crystal	symmetry	case	functional	remark	result
Mg3ZnO4	R-3m	+0.5% uniaxial strain along [0001]	GGA-PBE	doubtful	mean ε_trans -0.094 %
SnBiSbSe₄	-	2D sheet	GGA-PBEsol	-	calculated Eg^dir 0.832 eV
MoW2S3Se3	-	sheet	GGA-PBEsol	doubtful	E_vac − E_VBM 5.90 eV
ordered ZnS₀.₅Se₀.₅	P3m1	-	GW (G0W0 from PBE)	-	calculated Eg^dir 2.459 eV
MnCdTe₂	P3̄m1	-	PET-OMat-S (machine-learned potential)	-	V/N 26.8 Å^3/atom
CsAu₃O₂	P3̄m1	on the lattice of CsAg3O2	GGA-PBE	-	directionally averaged hole effective mass (harmonic mean) 0.466 m0
WSSe	-	2D sheet, +3% uniaxial strain in its plane, at right angles to a shortest lattice vector	GFN1-xTB (tight binding)	-	E_strain 8.655 meV/atom; 2D uniaxial stress σ (positive in tension) 2.939 N/m
Hf3NbFe8	P3m1	+1.6% uniaxial strain along [0001]	GGA-PBEsol	-	density of electronic states g(E) within roughly 0.4 eV on either side of the Fermi level 0.911 states/eV per atom; degree of spin polarisation around EF -3.26 %; largest atomic spin magnetic moment 2.057 Bohr magnetons
TaW3Se8	Pmm2	+3% biaxial strain in the (010) plane	DFT-LDA	doubtful	density of electronic states g(E) within roughly 0.4 eV on either side of the Fermi level 0.253 states/eV per atom
VAl	P6̄m2	+4.5% biaxial strain in the (0001) plane, other dimensions held	r2SCAN meta-GGA	-	density of electronic states g(E) within roughly 0.2 eV on either side of the Fermi level 0.629 states/eV per atom; mean carrier speed at the Fermi energy 3.768 10⁵ m/s
TiCoCu₂	Pmmm	-	GGA-PBE	-	calculated band gap 0.00 eV
EuYNi₂B₈	I4/mmm	-	PBE+U	-	enthalpy of formation -0.48 eV atom⁻¹
Cd₄SSeTe₂	Pm	+2.4% biaxial strain in the (001) plane	Stillinger-Weber (force field)	-	V/N 30.8 Å^3/atom
WPt	Pmma	-3% biaxial strain in the (100) plane	CHGNet 0.3.0 (machine-learned potential)	-	E_strain 34.22 meV/atom; average in-plane stress (tensile positive) -12.53 GPa
TiTa₃NbC₅	R3m	-2% uniaxial strain along [0001]	r2SCAN meta-GGA	-	density of electronic states g(E) within roughly 0.2 eV on either side of the Fermi level 0.268 states/eV per atom
Cs4V2S5	Cm	-	GGA-PBEsol	-	length of lattice vector a 11.85 Å; lattice constant b 7.844 Å; c 9.439 Å; crystallographic density Dx 3.014 g/cm3; average nearest-neighbor distance ⟨dNN⟩ 2.626 Å; lattice angle β of the conventional cell 94.17 °